Calculated properties

- HgBi$_{2}$ (space group C2/c): r2SCAN+rVV10 Re ε$_{r}$ at 633 nm wavelength -25, absorptive part ε$_{2}$ of the complex permittivity for 633 nm light 10
- Gd2Ni12As7 (space group P-6): r2SCAN meta-GGA worst-axis ρ$_{0λ}$ 51.0 ×10⁻¹⁶ Ω m², spin polarisation of the current -4 %